{"compound": "low-density amorphous InGaZnO4 (5.53 g/cm³)", "system": "In atom (bonded to 5 O; 3.26 Å from the defect) at interstitial H (charge -1; as H on metal; nearest metals In at 1.8 Å, In at 2.0 Å, In at 3.3 Å, Zn at 3.4 Å and Ga at 3.4 Å)", "method": "LAK on r2SCAN geometries", "remark": "such values missed their lab check, which had only other elements; a learned potential made the glass; usually not the lowest form at this charge", "¹¹⁵In quadrupolar coupling constant C_Q [MHz]": 247}